DFT results

1. AlB4NO6 (P63mc, hexagonal): HSE06 hybrid DFT computed direct gap Eg^dir 9.74 eV
2. LaPPd (P63/mmc, hexagonal): optB86b-vdW E_form -1.34 eV per atom
3. Br6Na2Pt (P21/c, monoclinic): r²SCAN+rVV10 E_form -1.01 eV per atom; vs experimental value: Br6Na2Pt (phase not stated): formation enthalpy -1.069 eV/atom (298 K)
4. C7PSr2 (P-1, triclinic): r2SCAN meta-GGA density ρ 3.10 g/cm³, E_coh per atom 6.42 eV per atom, N(EF) 0.21 per eV per atom
5. ZrReTc (Imma): r2SCAN meta-GGA magnetic moment 0.00 Bohr magnetons per atom
6. Cs2ZrAs2O6 (P-3m1): r2SCAN meta-GGA density ρ 4.86 g/cm³, formation energy with respect to competing phases 28 meV per atom, E_coh per atom 4.88 eV per atom
7. Ga2N4ZnZr (R3m, rhombohedral): r²SCAN+rVV10 highest piezoelectric coupling k² for thickness-longitudinal vibration 1.3 %, piezoelectric charge coefficient d33 along the direction of its maximum 4.1 pC/N, e33,max 1.07 C/m², maximum piezoelectric voltage constant g33 18.1 mV m/N, hydrostatic piezoelectric coefficient dh 0.7 pC/N, largest shear component of the piezoelectric tensor dij 8.0 pC/N
8. NaC4N3 (R-3c): r2SCAN meta-GGA mean atomic volume 14.0 Å³ per atom